First-principles data

1. the reaction cyclo[C(CHC)CHCHCHCH]* → CHCHCHC(CH)CHC* on Rh(111): rev-vdW-DF2 breaking C–C bond length in the transition state 1.99 Å, magnitude of the imaginary vibrational wavenumber at the saddle point, slab kept rigid 476 cm⁻¹, net charge on the adsorbate at the saddle point (Bader partitioning) -0.65 e, ZPVE correction to the forward barrier height -0.08 eV
2. gaseous W(O)H2, name: dihydridooxotungsten: ωB97M-V//ωB97X-D3(BJ) (remark: a ground state's spin is unsure) proportion of W 5d character in the extra electron's orbital in the optimised anion structure 69 %, proportion of W 6s character in the extra electron's orbital in the optimised anion structure 27 %, excess-electron orbital weight outside the occupied free-atom shells (relaxed anion) 4 %, r_rms of the extra electron's orbital in the relaxed anion 1.7 Å
3. MgO (Fm-3m), cleavage on the (311) plane: r²SCAN (remark: this method missed its lab check; may depend on the slab's thickness; leaves out plastic flow and lattice trapping) lowest mode-I Griffith critical stress intensity KG among all crack-front directions 1.24 MPa m^0.5, mode I critical stress intensity factor from the Griffith criterion, maximized over crack-front directions 1.26 MPa m^0.5
4. am-InGaZnO4, Ga atom (neighbours O at 1.81, 1.83, 1.86 and 1.90 Å; nearest metal Zn at 2.93 Å; 3.64 Å from the defect) at interstitial H (charge +1; as a hydroxyl; nearest metals In at 2.6 Å, In at 2.7 Å, Ga at 3.0 Å, Ga at 3.0 Å and Zn at 3.4 Å): r²SCAN ΔSCF (remark: not checked against measurements; a learned potential made the glass; without the cell's charged background, about 0.2 eV higher per unit of positive charge) EB(Ga 2p) − ⟨EB(Ga 2p, defect-free film)⟩ -0.06 eV
5. clean (110) surface of tungsten, (cyclopentadienyl)trimethoxohafnium adsorbed on a full inhibitor layer of acetic acid (bound by AcOH → C2H3O2* + ½ H2; 7.4 per nm²), less one molecule per cell,, supercell area of 1.48 nm²: rev-vdW-DF2//r²SCAN+rVV10 (remark: not checked against measurements) molecular ΔE_ads (negative for binding) -0.20 eV
6. reaction MoH2Cp2(g) + 5 N2H4(g) → Mo(s) + 10 HCN(g) + 11 H2(g): RPBE//rev-vdW-DF2 (remark: this method missed its lab check, putting depositions too far uphill) reaction energy without zero-point or thermal corrections 8.82 eV, reaction free energy ΔG(T = 200 °C, pi = 1 bar for each gas) -4.23 eV, reaction free energy ΔG(T = 300 °C, pi = 1 bar for each gas) -6.35 eV, reaction free energy ΔG(T = 400 °C, pi = 1 bar for each gas) -8.50 eV
7. AlN(10-10), with one OH on each top Al and one H on each top N, after adsorbing 1.1 HF per nm², cell area 0.93 nm²: r²SCAN+rVV10 (remark: a rebuilt layer, which a real surface needn't reach; from a provisional projection; the starting surface has a lower form) average F–Al ICOHP of added F bonded to 1 Al -7.03 eV, mean fluorine–aluminum bond order (ICOBI) for added fluorine bound to 1 Al 0.54
8. perovskite SrTiO3 with 1 Sr replaced by La and 1 Ti by Ga in a supercell of 8 formula units, one special quasirandom structure, stress-free, space group P1: r²SCAN+rVV10 (remark: not checked against measurements; its symmetry isn't settled) mean bond distance around Ga 1.977 Å, d_min of Ga bonds 1.969 Å, Ga-site ECoN 6, maximum displacement of gallium atoms from their ideal sites 0.02 Å, maximum displacement of oxygen atoms from their ideal sites 0.29 Å
9. amorphous indium gallium zinc oxide with an atomic ratio of In:Ga:Zn = 2:1:1, O atom (bonded to 3 In; 3.56 Å from the defect) at an O vacancy holding one H (charge -1; as H on metal; the missing O was bonded to 2 In and 2 Zn; nearest metals Zn at 1.5 Å, In at 2.1 Å, In at 2.2 Å, Zn at 2.4 Å and In at 3.4 Å): r²SCAN (remark: such values missed their lab check; a learned potential made the glass; it may ionize in a larger cell; metals trap two of the electrons, and in HSE06 such forms are almost never as stable as charge +1) ¹⁷O C_Q 3.32 MHz, quadrupole asymmetry parameter η 0.61
10. SiO2 (amorphous, surface OH: 4.1 nm⁻²), band of the Si-O stretch of OH bonded to Si (mixed with the motion of the slab's own bonds; bend of OH bonded to Si; one mode per cell) at the reacting site after the step O-H* + SiHCl3 → O-SiHCl2* + HCl, simulation cell of 1.5 nm²: GGA-PBEsol (remark: not checked against measurements; one small patch, and a learned potential made the glass; the product may have lower forms; less sure, as it couples to atoms that were held; rough, from few k-points) total in-plane IR intensity per cell (both components added) 32 km/mol
11. single gas-phase pair of neutral Tc and Rh atoms, lowest state identified, atoms colliding head-on, vs. initial relative kinetic energy: scalar-relativistic Hartree-Fock (remark: not checked against measurements) distance of closest approach r0 at E = 10 eV 1.662 Å, distance of closest approach r0 at E = 30 eV 1.383 Å, distance of closest approach r0 at E = 100 eV 1.130 Å, distance of closest approach r0 at E = 300 eV 0.911 Å, distance of closest approach r0 at E = 1000 eV 0.688 Å, distance of closest approach r0 at E = 3000 eV 0.488 Å
12. an isolated pair of neutral Se and W atoms, lowest electronic state found, spin-unrestricted: scalar-relativistic MP2 (remark: unlike r2SCAN's) 2M_S at R = 1.3 Å 2, 2M_S at R = 1.4 Å 2, 2M_S at R = 1.5 Å 2, 2M_S at R = 1.6 Å 2, 2M_S at R = 1.8 Å 2